Calculated properties

formula & symmetry & system & method & remark & result \\
\hline
amorphous In-Ga-Zn-O (In:Ga:Zn = 2:3:1) & - & O atom (bonded to 1 In, 1 Ga and 1 Zn; to 2 In, 1 Ga and 1 Zn without the defect; 3.75 Å from the defect) at an O vacancy holding one H (charge +1; as H on metal; the missing O was bonded to 2 Ga and 1 Zn; nearest metals Ga at 1.7 Å, Ga at 1.7 Å, Zn at 2.6 Å, Ga at 3.5 Å and Zn at 3.5 Å) & HSE06 on r2SCAN geometries & such values missed their lab check; a learned potential made the glass; includes a lasting rearrangement of the glass & nuclear quadrupole coupling constant C_Q of ¹⁷O 4.54 MHz \\
the reaction CH3CH2OH* → CH2CH2OH* + H* on Ir(111) precovered with 2.9 CH2CHCH2 per nm² & - & 1.03 nm² cell & harmonic transition-state theory on optB88-vdW//rev-vdW-DF2 & the same calculation in rev-vdW-DF2 missed its lab check on clean surfaces' barriers; any barrier to entering the layer is left out & common logarithm of the reaction probability per surface collision from the gas phase at 300 °C, layer blocking not included -7.9 \\
interstitial O near the interface of amorphous Al2O3 on amorphous InGa3Zn2O8 & - & 4.4 Å into the amorphous InGa3Zn2O8 from interface 1, bonded to 1 In + 2 O at charge +2, bonded to 1 Ga + 1 In + 1 Zn at charge -2 & HISS & one site in one model; shallow levels aren't counted; the defect moves or rebonds away from this site; its depth differs with its charge & stable charge state at the VBM of amorphous InGa3Zn2O8 2 e; thermodynamically stable charge state for E_F at the a-InGa3Zn2O8 CBM -2 e \\
hexagonal tungsten monocarbide (WC) & P-6m2, No. 187 & WC prototype, fully relaxed shear in the (10-10)[0001] slip system & DFT-PBEsol & the same calculation in r2SCAN missed its lab check & ideal shear strength τ_max (first peak of true stress vs. strain) 34.9 GPa \\
rutile (titanium(IV) oxide) & - & Ir(Ti) center, N↑ − N↓ equivalent to 1 μB at q = 0 and 0 μB at q = -1 & DFT-HSE06 & depends on the cell's size; the host also self-traps holes; such barriers missed their lab check, and real ones can be far lower & classical hole-capture energy barrier from the crossing of the configuration-coordinate curves, initial charge -1 0.63 eV; activation barrier for capture of a hole at charge -1, Marcus model 0.55 eV \\
short-circuited TiN(111)/Al0.67Sc0.33N(0001)/TiN(111) capacitor with a wurtzite film and Ti-terminated electrodes & - & 8 cation planes thick, ordered alloy with zigzag chains of the rarer cation, rock-salt TiN strained to fit the film, abrupt single-domain model, with 1/3 N removed and 1/3 O added for each outermost cation at its top interface, polarized away from the top interface & RPBE on r2SCAN+rVV10 geometries & the same calculation in HSE06 missed its lab check; the electrode is strained by up to 5.6% & n-type Schottky barrier with polarisation pointing away from the interface 0.34 eV; conduction-band offset from the electrode Fermi level (P toward the interface) 1.65 eV; Schottky barrier for holes Φ_Bp (P away from the contact) 2.75 eV; hole injection barrier at the electrode to which the polarization points 1.44 eV \\
cubic yttrium sesquioxide & - & Ge(Y) center, charge 0, spin 1/2, on the Y site with 6 O at a mean 2.28 Å, about C3 symmetry, nucleus: O with 1 Ge at 1.89 Å and 3 Y at 2.35 to 2.46 Å, 1.89 Å from the atom with the most spin, mean of 3 alike & DFT-HSE06 & this charge is never the stable one & a_iso(¹⁷O) -52.0 MHz; ¹⁷O anisotropic HFCC A_aniso (A∥ = A_iso + 2A_aniso) -13.7 MHz; eQV_zz/h at the ¹⁷O nucleus -4.97 MHz; quadrupolar asymmetry parameter η_Q 0.20; N↑ − N↓ in the atom's Voronoi cell 0.086 electrons; spin-up minus spin-down s occupation in the atom's PAW sphere 0.006 electrons \\
hydroxylated monoclinic ZrO2(001) with a bridging OH coverage of 7.5 per nm², in which 7.5 OH per nm² have been replaced by Cl & - & removal of one surface atom as ZrCl4(g), surface area of 1.07 nm² per cell & rev-vdW-DF2//r2SCAN+rVV10 & not checked against measurements; an upper bound & minimum removal energy over the sites sampled, any ligands coming from the surface 2.55 eV \\
In-Ga-O in the amorphous phase (In:Ga at. ratio 3:1) & - & O atom (bonded to 3 In and 1 Ga at 2.02 to 2.60 Å), quenched structure 7, no defects & r2SCAN with semicore states & such values missed their lab check; a learned potential made the glass & nuclear quadrupole coupling constant C_Q of ¹⁷O 3.46 MHz \\
amorphous In-Ga-Zn-O (In:Ga:Zn = 3:1:1) & - & O atom (bonded to 3 In and 1 Ga; 3.29 Å from the defect) at an O vacancy with one H 2.2 Å away (charge -1; as H on metal; the missing O was bonded to 4 In; the metals nearest to the vacant site are In at 1.8 Å, In at 2.0 Å, In at 2.4 Å, In at 2.6 Å and In at 3.7 Å) & HSE06 on r2SCAN geometries & such values missed their lab check; a learned potential made the glass; it may ionize in a larger cell; metals trap two of the electrons, and in HSE06 such forms are almost never as stable as charge +1; the sign means little, as η is near 1 & nuclear quadrupole coupling constant C_Q of ¹⁷O -2.37 MHz \\
hydroxylated rutile SnO2 (110) surface (4.7 terminal OH/nm², 4.7 bridging OH/nm²) after Br substitution of 4.7 OH/nm² & - & reaction OH(surface) + 1/2 Br2(g) → Br(surface) + 1/2 O2(g) + 1/2 H2(g), surface area of 1.29 nm² per cell & r2SCAN+rVV10 & not checked against measurements; sensitive to the slab's thickness & mean reaction energy between zero coverage and this coverage 1.68 eV \\
oxygen vacancy (V_O) close to the interface between amorphous La2O3 and amorphous HfO2 & - & site in the amorphous La2O3 film, 0.5 Å off interface 1, bonds to 1 hafnium and 3 lanthanum & DFT-HSE06 & one site in one model; the glass itself may hold the carrier; this method missed its lab check & Fermi level above the amorphous La2O3 VBM at which charge states 0 and -1 have equal formation energy 4.29 eV; E_CBM(a-La2O3) − ε(0/-1) 0.44 eV; Fermi level above the amorphous HfO2 VBM at which charge states 0 and -1 have equal formation energy 4.97 eV; E_CBM(a-HfO2) − ε(0/-1) 0.58 eV; Fermi level above the amorphous La2O3 VBM at which charge states -1 and -2 have equal formation energy 4.56 eV; E_CBM(a-La2O3) − ε(-1/-2) 0.16 eV \\
pre-reaction complex of the gas-phase ligand exchange Nb(CH3)3Cl2 + SiH3N(CH3)2 → Nb(N(CH3)2)(CH3)3Cl + SiH3Cl & - & singlet state & r2SCAN-D4//ωB97X-D3(BJ) & not checked against measurements & enthalpy minus the summed enthalpies of the isolated reactants, all at 298 K 1.4 kJ/mol \\
1st TS for Si-O cleavage with OH⁻(aq) as the etching species and the Si(OSiH3)(OH)2-OSiH3 cluster standing in for SiO2 & - & 4 further explicit waters, etchant at 1 mol/L, associative path; at this point: Si-O forms and H transfer & B3LYP-D4/C-PCM & - & length of the Si–O bond to the leaving group 1.640 Å; imaginary frequency magnitude 199 1/cm; r(Si–O, forming) 2.364 Å; angle between the forming bond and the leaving-group bond 85 deg \\
elementary step PtF6* → PtF5* + F* on the H-precovered (2.5 per nm²) Si-terminated PtSi(011) surface, axes b < a < c & - & in-plane cell area 1.58 nm² & harmonic transition-state theory on optB88-vdW//rev-vdW-DF2 & the same calculation in rev-vdW-DF2 missed its lab check on clean surfaces' barriers; it may split as it lands; may be too fast, as any rise to the separated fragments isn't counted; further bonds break past the saddle & log10(k_f/s⁻¹) at 200 °C 12.5; log10(k_f/s⁻¹) at 300 °C 12.6; log10(k_f/s⁻¹) at 400 °C 12.7 \\
zircon-type ZrSiO4 & - & (H(i)–V(Si)) defect complex, charge -3, atom: O with 1 H at 0.98 Å and 2 Zr at 2.05 to 2.18 Å, 1.0 Å from the defect & PBEsol ΔSCF on r2SCAN geometries & such values missed their lab check & O 1s binding energy shift with respect to the pristine bulk -1.06 eV \\